With r2SCAN meta-GGA, we obtain for diffusion of the interstitial Cu along the (0001) twin boundary in WC-type TaN (remark: not checked against measurements) a migration barrier (along [11-20]) of 3.91 eV and a migration barrier (along [-1100]) of 3.91 eV.